DFT results

1. AlBi2Ca2BO8 (#8): DFT (PBEsol) (remark: doubtful: the cell and its end members may not have kept one structure) ΔE_mix vs. C2/m CaBiBO4 and C2/m CaBiAlO4 20.23 meV atom⁻¹